Within MS-PBEl, tetragonal TiW$_{4}$(110) (I4/m) (14.9 Å thick film) (remark: doubtful: it includes the strain energy of another functional's geometry) is found to have a surface formation energy of 4.0 J/m^2.